Calculated properties

Task: estimate the r2SCAN ΔSCF on r2SCAN+rVV10 geometries result for a surface W atom (bonded to 10 W, and to C of the adsorbate; level with the adsorbate-free surface's top heavy atom) beside intact adsorbed acetic acid on adsorbate-free W(110) (adsorption density 0.88 nm⁻²) (remark: its lab check passed, but had no case like this; at best metastable, as a reacted form is lower).
Answer: W 4f7/2 XPS peak position on a Fermi-referenced binding-energy scale calibrated with one measured line 31.12 eV, W 4f7/2 BE shift from the substrate signal -0.27 eV, W 4f7/2 BE shift from the substrate line (initial-state part only) -0.11 eV and screening component of the substrate-referenced tungsten 4f7/2 binding-energy shift -0.16 eV